First-principles data

1. CHC* → CH* + C* on a mixed Mo/Si-terminated (110) surface of tetragonal-phase MoSi2: rev-vdW-DF2 stretched C–C distance of the dissociating bond in the transition state 1.96 angstrom, magnitude of the TS imaginary frequency with the slab atoms held fixed 389 1/cm, Bader charge on the adsorbate in the transition state (net) -2.87 e, ZPE(TS) − ZPE(reactant state) -0.04 eV
2. surface reaction CHCHCH_ads → C2H2_ads + CH_ads on NiAl(100), Al termination: rev-vdW-DF2 (remark: a much lower path may exist) stretched C–C distance of the dissociating bond in the transition state 2.08 angstrom, magnitude of the TS imaginary frequency with the slab atoms held fixed 287 1/cm, Bader charge on the adsorbate in the transition state (net) -3.49 e, ZPE(TS) − ZPE(reactant state) -0.11 eV